Within r2SCAN, IrSr$_{2}$NaO$_{6}$ (P2$_{1}$/c, monoclinic) is found to have a volume of 13.4 Å³/atom.
NaSr3AlSb2Se2 (P2/m) was studied in r2SCAN, where its net moment equals 0.00 μB/atom.
ordered Mg$_{0.5}$Cd$_{0.5}$As$_{2}$ (F222, orthorhombic) was studied in r2SCAN, where its bulk modulus equals 44 GPa.
Within r2SCAN, Al$_{3}$TcZr$_{2}$ (P6$_{3}$/mmc, hexagonal) is found to have a shear modulus of 89 GPa and a Young's modulus of 221 GPa.